{"formula": "bare Mo(110)", "case": "Cl atom (bonded to 3 Mo of the surface; one of 2 alike) of reacted SOCl2 (split into S (on Mo), O (on Mo) and 2 × Cl (on Mo)), coverage 0.89 per nm²", "xc": "r2SCAN ΔSCF on r2SCAN+rVV10 geometries", "remark": "other products may be lower", "Cl 2p3/2 core-electron binding energy (CEBE) from E_F on a scale anchored to one measured line [eV]": 199.34}
{"formula": "pair of neutral Br and Sn atoms in vacuum", "case": "spin treatment: unrestricted, state: lowest found", "xc": "scalar-relativistic r2SCAN", "number of spin-up minus spin-down electrons with the atoms 1.4 Å apart": 1, "number of spin-up minus spin-down electrons with the atoms 1.5 Å apart": 1, "number of spin-up minus spin-down electrons with the atoms 1.6 Å apart": 1, "number of spin-up minus spin-down electrons with the atoms 1.8 Å apart": 1, "number of spin-up minus spin-down electrons with the atoms 2 Å apart": 1, "number of spin-up minus spin-down electrons with the atoms 2.2 Å apart": 1}
{"formula": "amorphous Si3N4, surface groups: 4.3 NH2/nm² + 4.3 NH/nm²", "case": "reaction [C4H10N]H* + Hf(NMe2)4 → [C4H10N]Hf(NMe2)3* + HNMe2 (Hf(NMe2)4 = tetrakis(dimethylamido)hafnium) at a full inhibitor layer of butylamine (bound by BuNH2 → C4H11N*; 1.7 per nm²), less one molecule per cell,, 1.16 nm² slab cell, gas phase at 10 Pa", "xc": "transition-state theory on ωB97M-V//r2SCAN+rVV10", "remark": "not checked against measurements; its edge-sharing tetrahedra may be unusually reactive; one patch of a glass that a learned potential made; the slab has a lower form; with estimated vibrations", "log10 of the surface reaction rate constant relative to the adsorbed state, k in s⁻¹, T = 250 °C": 2.4}
{"formula": "SiH2F2 on the Si-terminated (111) surface of C54-phase TiSi2", "xc": "rev-vdW-DF2", "remark": "this method missed its lab check on binding energies; some starts fell apart, so it may be short-lived", "harmonic-oscillator adsorption free energy at 10 Pa, 200 °C [eV]": 0.75, "harmonic-oscillator adsorption free energy at 10 Pa, 300 °C [eV]": 0.99, "harmonic-oscillator adsorption free energy at 10 Pa, 400 °C [eV]": 1.22}
{"formula": "dissociative ionization of gas-phase OsOF4 by electron impact to give OsF4⁺ + O + 2e⁻", "xc": "PBE0-D3(BJ)//ωB97X-D3(BJ)", "remark": "not checked against measurements; a ground state's spin is unsure", "thermochemical reaction threshold ΔE(0 K) [eV]": 15.72}
{"formula": "an interstitial O2 molecule in amorphous In-Ga oxide (In:Ga = 1:1)", "case": "at a site beside a void where it rests at charge 0 as a triplet O2 molecule, with O bonded to no metal, and O bonded to In at 2.44 Å", "xc": "DD-PBE0", "remark": "a learned potential made the glass; not checked against measurements, and a related check on crystals missed; one site in one model", "(0/2-) CTL below the CBM [eV]": 1.21, "(0/1-) CTL below the CBM [eV]": 1.54, "(1-/2-) CTL below the CBM [eV]": 0.88}
{"formula": "first intermediate in the aqueous cleavage of the Si-O bond of Si(CH3)(OH)2-OSiH3 (a cluster model of a low-k organosilicate) by water (helped by H2SO4)", "case": "3 further explicit waters, etchant at 1 mol/L, its parts already together, associative path; at this point: adduct", "xc": "B3LYP-D4/C-PCM", "length of the Si–O bond to the leaving group [Å]": 1.768}
{"formula": "gaseous RhCl2(NH2)⁺", "case": "doublet, cation of: amidodichlororhodium", "xc": "r2SCAN-D4//ωB97X-D3(BJ)", "ΔE_el(doublet → quartet) [eV]": 0.34}
{"formula": "bare InAs(110) surface", "case": "surface As atom (bonded to 3 In; level with the surface's top heavy atom; one of 6 alike)", "xc": "PBEsol ΔSCF on r2SCAN+rVV10 geometries", "remark": "its calibration, in a metal, may not carry over", "As 3d5/2 core-electron binding energy (CEBE) relative to vacuum after calibration to a single measured line [eV]": 45.33}
{"formula": "isolated slab with 6 metal-atom layers built from bulk non-polar Pbcn ZrO2 in the (100) orientation", "case": "indexed using lattice parameters 5.0, 5.6 and 5.2 Å, applied biaxial strain of +3%, nothing adsorbed", "xc": "r2SCAN+rVV10", "remark": "not checked against measurements; the Pbcn crystal isn't quite a minimum; the k-mesh can miss a band edge", "mean electron affinity χ of the two faces, referenced to the bulk conduction band minimum [eV]": 3.02}
{"formula": "alpha-Ti", "case": "Ag-vacancy complex, lowest-energy structure on the migration pathway", "xc": "RPBE", "remark": "a rival form or path lies close; the same calculation in PBEsol missed its lab check", "P_min, lowest principal value of the elastic dipole tensor P_ij (P > 0 for expansion) [eV]": -5.2, "intermediate eigenvalue of the elastic dipole tensor (positive for lattice expansion) [eV]": -4.6, "elastic dipole tensor, max. principal value (> 0 for expansion) [eV]": -2.9}
{"formula": "an O vacancy in amorphous Ga-Zn oxide (Ga:Zn = 1:1)", "case": "162-atom sample no. 4", "xc": "DD-PBE0 + transition-state theory with r2SCAN prefactors", "remark": "a learned potential made the glass; not checked against measurements; corrected for the glass's own relaxation", "log₁₀(D / cm² s⁻¹) in charge state +2 at 100 °C": -27.3, "log₁₀(D / cm² s⁻¹) in charge state +2 at 200 °C": -21.7, "log₁₀(D / cm² s⁻¹) in charge state +2 at 300 °C": -18.2, "log₁₀(D / cm² s⁻¹) in charge state +2 at 400 °C": -15.8}
{"formula": "amorphous indium gallium zinc oxide with an atomic ratio of In:Ga:Zn = 1:1:2", "case": "Zn atom (bonded to 4 O at 1.94 to 2.02 Å) (the higher in coupling of 2 such), defect-free, melt-quenched sample 1", "xc": "r2SCAN with semicore states", "remark": "such values missed their lab check; a learned potential made the glass", "⁶⁷Zn NQCC (C_Q) [MHz]": 22.3}
{"formula": "tetragonal PbTiO3", "case": "Co in an interstitial position", "xc": "DFT-HSE06", "remark": "a lower state may be missing; this method missed its lab check on levels", "emission linewidth at 300 K for hole capture by the +1 charge state [eV]": 0.50}
{"formula": "N interstitial at the Σ9 (221)[1-10] symmetric tilt GB of NiAl (CsCl structure)", "case": "1.35 solutes per nm² of boundary", "xc": "DFT-r2SCAN", "remark": "a lower structure may exist", "smallest distance between an nitrogen atom and any aluminum atom [Å]": 1.93, "smallest distance between an nitrogen atom and any nickel atom [Å]": 1.94, "Q_Bader of solute N [e]": -2.48, "additional expansion perpendicular to the boundary plane vs. the clean boundary [Å]": 0.07}
{"formula": "P in place of N at the 180° domain wall on (11-20) in wurtzite AlN", "case": "the armchair inversion boundary, charge 0, one defect per 107 Å² of wall", "xc": "LDA on r2SCAN+rVV10 geometries", "remark": "not checked against measurements", "E_bind (defect–wall, positive when attractive) [eV]": 0.025, "magnitude of ΔE between the domains on either side of the wall [eV]": 0.000}